crystal	symmetry	case	functional	result
wurtzite InN	P63mc	-3.6% biaxial strain in the (11-20) plane	DFT (PBEsol)	strain energy Es 26.28 meV per atom; mean in-plane stress σ∥ (positive = tensile) -7.147 GPa
SiGe	I-4m2	in the unit cell of SiSn	DFT (PBEsol)	nearest-neighbor distance averaged over all atoms 2.755 Å; average Ge-site bond length (6 nearest neighbors) 2.834 Å